Sr<sub>2</sub>Pd<sub>4</sub>Si<sub>3</sub> (I-4m2) was studied in LDA (remark: doubtful: it includes the strain energy of another functional's geometry), where its ΔE<sub>f</sub> equals -0.7 eV/atom.
Within RPA@r²SCAN, Mg<sub>2</sub>NiCu (Fm-3m) is found to have a ΔE<sub>f</sub> of -0.1 eV/atom.
Hf2MnIr2NiAl2 (P-4m2) was studied in r²SCAN, where its ΔE<sub>f</sub> equals -0.8 eV/atom.
Within SevenNet-0+D3(BJ) (machine-learned potential), Zn<sub>2</sub>CdSe<sub>3</sub> (Cmc2<sub>1</sub>) is found to have a ΔE<sub>f</sub> of -0.6 eV/atom.
Within GGA-PBEsol, ZnScAlSe<sub>2</sub>Te<sub>2</sub> (C2) is found to have a ΔE<sub>f</sub> of -0.7 eV/atom.
Within HSE, Al5InP2As4 (P3m1) (remark: doubtful: it includes the strain energy of another functional's geometry) is found to have a ΔE<sub>f</sub> of -0.6 eV/atom.
SrTi<sub>2</sub>HfO<sub>6</sub> (P4/mmm) was studied in LDA, where its ΔE<sub>f</sub> equals -3.3 eV/atom.
Within r²SCAN, Sr<sub>3</sub>Au<sub>2</sub>Sn<sub>3</sub>Pb (P-1) (P1 order with 0% unlike pairs) (remark: doubtful: the cell's symmetry or starting geometry may have kept it from a lower structure) is found to have a ΔE<sub>f</sub> of -0.7 eV/atom.